Calculated properties

crystal  symmetry  functional  smallest first-neighbour distance of iron [Å]  maximum distance from Fe to its first-shell neighbors [Å]
monoclinic FeS2I  C2/m, #12  PBEsol  2.260  2.260